With DFT (PBEsol), we obtain for InScRb2IBr5 (space group P1, No. 1) a mean atomic volume of 36.4 A^3/atom.